{"compound": "zinc-blende CdSe", "space_group": "F-43m", "system": "Cu substituting for Cd, 1 in 16", "method": "HSE06", "remark": "doubtful: the step to a band edge, which was taken from another method's bands, may not hold here", "calculated gap between filled and empty levels [eV]": 0.340}